Ba2Ni5Ge4 (C2/m); rev-vdW-DF2; electronic DOS in a window of about ±0.4 eV centered on the Fermi energy 0.595 states/eV per atom
Mo2NbTaZr4N8 (Fmm2), (001) biaxial strain, ε = +1%; DFT (PBEsol); electronic DOS in a window of about ±0.4 eV centered on the Fermi energy 0.345 states/eV per atom; strain energy per atom 3.958 meV/atom; mean in-plane stress σ_∥ (positive = tensile) 5.964 GPa